{"formula": "wurtzite AlN", "sg": "P63mc", "case": "Ni on Al's site, charge -1, 2 unpaired electrons, no free-carrier scattering, 1e20 defects/cm³", "xc": "PBEsol (partly with r2SCAN force constants) + T-matrix and Boltzmann transport", "remark": "the same calculation in r2SCAN missed its lab check on dopants that give free carriers; the defect's scattering is probably a little low; leaves out scattering by the defect's spin or reorientation; from a small supercell, whose images affect the defect strongly; sensitive to a small gap between the defect's levels", "mean phonon-defect scattering rate from the force-constant change alone (2 THz) [ns⁻¹]": 1.6, "mean phonon-defect scattering rate from the force-constant change alone (3 THz) [ns⁻¹]": 12, "mean phonon-defect scattering rate from the force-constant change alone (4 THz) [ns⁻¹]": 67, "mean phonon-defect scattering rate from the force-constant change alone (6 THz) [ns⁻¹]": 120, "mean phonon-defect scattering rate from the force-constant change alone (8 THz) [ns⁻¹]": 94, "mean phonon-defect scattering rate from the force-constant change alone (12 THz) [ns⁻¹]": 78}
{"formula": "zinc-blende GaSb", "case": "Y_Ga, charge state 0, off-center Y resembling a vacancy-interstitial pair, defect density 1e20 cm⁻³", "xc": "r2SCAN + T-matrix and Boltzmann transport", "remark": "this method missed its lab check", "mean phonon-defect scattering rate from the force-constant change alone (0.5 THz) [ns⁻¹]": 0.37, "mean phonon-defect scattering rate from the force-constant change alone (1 THz) [ns⁻¹]": 21, "mean phonon-defect scattering rate from the force-constant change alone (1.5 THz) [ns⁻¹]": 94, "mean phonon-defect scattering rate from the force-constant change alone (2 THz) [ns⁻¹]": 110, "mean phonon-defect scattering rate from the force-constant change alone (3 THz) [ns⁻¹]": 84}